hydroxylated (-111) surface of monoclinic ZrO2 with 4.5 bridging OH groups per nm², O atom (bonded to H and C, and to Zr of the surface; donating an H bond to O) of intact adsorbed CF3COOH, coverage 0.75 × 10¹⁴ cm⁻² | PBEsol ΔSCF on r²SCAN+rVV10 geometries (remark: its lab check passed, but had no case like this; at best metastable, as a reacted form is lower; a bond of the surface opens) | O 1s BE (vs. E_vac of the adsorbate-free surface, one-point calibration to experiment) 537.29 eV | O 1s BE shift from the substrate signal 2.46 eV
SiHN(CH2CH(CH3)(O))(CH3)2(ad) on the nickel (111) crystal face | rev-vdW-DF2 | intramolecular Si–H bond length of the adsorbed species 1.51 Å
half-monolayer (2×1) phase of O in triply coordinated sites on Mo(110), surface O atom (bonded to 3 Mo, and to Hf of the adsorbate; 0.2 Å above the adsorbate-free surface's top heavy atom; one of 2 alike) beside reacted Hf(OtBu)4 (split into C12H27HfO3 (on O) and C4H9O (on Mo)), coverage 0.55 × 10¹⁴ cm⁻² | r²SCAN on r²SCAN+rVV10 geometries (remark: other products may be lower) | Q_Bader of O (ground state) -1.20 e | final-state Bader charge of O, including the core-hole charge -0.81 e | range of initial-state O 1s core-level shifts among like atoms (max − min) 0.07 eV
the reaction HF* → F* + H* on Al-terminated Al3Ti(110) precovered with 15.0 F per nm², 1.4 nm² cell | harmonic transition-state theory on optB88-vdW//rev-vdW-DF2 (remark: the same calculation in rev-vdW-DF2 missed its lab check on clean surfaces' barriers; the surface itself rearranges; the layer rearranges into a higher form than its reference, and a lower one may exist; an adsorbed state may be short-lived; the layer has a lower arrangement that the search missed; the barrier may be too high, as the path starts above the reactants' lowest state; counts from the reactant's rearranged layer; the top may be too high, as its layer is in a higher form than the reactant's; may include a further rebuilding of the surface; a lower path, on which other bonds change too, may exist; the saddle is mainly another motion than the bond's breaking) | lg(k_rev/s⁻¹) at 300 °C, site-normalised, unit coverages -16.1
OH/H-terminated Si0.5Ge0.5(100) (OH on Si and H on Ge of each dimer, alternating sides along the row), C atom (in C5H2F6O2; bonded to H and 2 C) of reacted hexafluoroacetylacetone (enol) (inserted into a surface Ge-Si bond), coverage 0.82 × 10¹⁴ cm⁻² | HSE06 ΔSCF on r²SCAN+rVV10 geometries (remark: not checked against measurements; one random arrangement of the alloy; other products may be lower) | C 1s core-level shift relative to C bonded to H and 2 C in gas-phase Hhfac -2.78 eV
amorphous 1:3:6 indium-gallium-zinc oxide, In atom (bonded to 5 O; 3.52 Å from the defect) at an O vacancy (charge 0; the missing O was bonded to 3 In and 1 Zn; nearest metals In at 2.0 Å, Zn at 2.4 Å, In at 2.5 Å, In at 2.5 Å and In at 3.0 Å) | r²SCAN (remark: such values missed their lab check, which had only other elements; a learned potential made the glass; it may ionize in a larger cell) | C_Q (e²qQ/h) of ¹¹⁵In -120 MHz | EFG tensor asymmetry 0.52
bare, unpassivated (100) TiN, C atom (in C11H10Co2O5; bonded to 2 C and 2 Co) of the adsorbed product of the step CCTBA → CO* + C11H10Co2O5* (CCTBA dissociates at its Co-C bond), coverage 0.86 × 10¹⁴ cm⁻² | r²SCAN ΔSCF on r²SCAN+rVV10 geometries (remark: not checked against measurements; the product may have lower forms) | initial-state part of the C 1s shift (relative to C bonded to 2 C and 2 Co in gaseous CCTBA, after adding the adsorbate-free surface's work function) -1.64 eV
TaAs [No. 109], freestanding (001) thin film (t = 0.59 nm), thickness 4 atomic layers, dissimilar faces, Ta-terminated upper face covered with ordered O adatoms (areal density 8.4 nm⁻²), T = 300 K, current flow along the less resistive in-plane <100> axis, decomposed by projection onto atom-centered spheres | r²SCAN | relative contribution of adsorbed oxygen to the ballistic conductance 3.5 % | fraction of the ballistic conductance carried by layer 1 from the top (Ta) 58.0 % | fraction of the ballistic conductance carried by layer 2 from the top (As) 3.9 % | fraction of the ballistic conductance carried by layer 3 from the top (Ta) 25.7 % | fraction of the ballistic conductance carried by layer 4 from the top (As) 8.9 %